Computed values

Calculations on nitrogen replacing fluorine (NF) in cubic CaF2 with r²SCAN yield a nearest-neighbour N–Ca distance, charge state -1 of 2.30 Å, a distance of the N atom from the lattice site, charge -1 of 0.00 Å, a nearest-neighbour N–Ca distance, charge state -2 of 2.18 Å and a distance of the N atom from the lattice site, charge -2 of 0.00 Å.